We ran GGA-PBEsol on a (110)-oriented surface of Al2FeSc (P4/mmm) (4.1 Å film) and found that its magnetic moment per atom is 0.47 μ_B/atom.
When a (11-20)-oriented surface of KRhTe2 (R3m) (6.1 Å film) is calculated with r²SCAN, the conduction band minimum below the vacuum level is 3.35 eV.
We ran r2SCAN+SOC on a neutral In vacancy in CaZnIn (Pnma) (24-atom cell, from the pure elements) (remark: doubtful: it includes the strain energy of another functional's geometry) and found that its E_form is 1.78 eV.
When the (11-20) surface of CaAu2AgZn2 (P-3m1) (8.9 Å film) is calculated with HSE12s (remark: doubtful: it includes the strain energy of another functional's geometry), the surface energy per unit area is 0.89 J m-2.
When a (010)-oriented surface of Au5GaSc6 (Cmmm) (21.4 Å film) is calculated with HISS (remark: doubtful), the D(E) averaged from about 0.2 eV below to about 0.2 eV above EF is 0.415 states/eV per atom.
When a neutral nickel monovacancy (site 2 of 3) in La2Ni3P4 (P-4m2) (36-atom cell, from the pure elements) is calculated with GAM (remark: doubtful: it includes the strain energy of another functional's geometry), the E_form is 1.10 eV.
When neutral antisite silicon on the rhodium sublattice (5-fold site) in MgRh6Si4 (P-6m2) (33-atom cell, from the pure elements) is calculated with rSCAN (remark: doubtful: it includes the strain energy of another functional's geometry), the E_form is 1.46 eV.
We ran r2SCAN+D3(BJ) on P substituting for Te in MoSTe (Pnma) (1 in 8) and found that its calculated width of the largest electronic gap close to EF is 0.554 eV and its calculated occupied-unoccupied gap is 0.000 eV.
We ran HSE on HfNZr2 (Cmc21) (remark: doubtful: it includes the strain energy of another functional's geometry) and found that its ΔEf is -1.00 eV/atom.
When a substitutional palladium impurity at the cobalt site in L12 Co3Ti (Pm-3m) (1 in 24) is calculated with GGA-PBEsol (remark: doubtful), the energy of substitution is -0.25 eV.
We ran BLYP on a (001)-oriented surface of BiSTe (C2/m) (22.5 Å film) and found that its conduction band minimum below the vacuum level is 4.04 eV.
We ran GGA-PBEsol on ordered Cd0.5Zn0.5SiAs2 (I-4) and found that its compression modulus is 71 GPa.
We ran BEEF-vdW on a neutral iodine monovacancy in Br2GeIRb (P21/m) (30-atom cell, from the pure elements) (remark: doubtful: it includes the strain energy of another functional's geometry) and found that its E_form is 2.21 eV.
When MgY2ZrO6 (P21/c) is calculated with r²SCAN, the a-axis lattice constant is 5.408 angstrom, the unit-cell parameter b is 5.686 angstrom and the lattice parameter c is 9.518 angstrom.
When a (100)-oriented surface of FeNi2Rh (I4/mmm) (7.1 Å film) is calculated with r²SCAN, the surface energy per unit area is 2.50 J m-2.
When HfSe3TeV (Pm) is calculated with PBEsol+DMFT, the maximum dynamically screened moment of a d shell in the paramagnetic state is 1.488 μ_B, the largest instantaneous d-electron local moment is 2.204 μ_B and the quasiparticle mass renormalization is 2.301.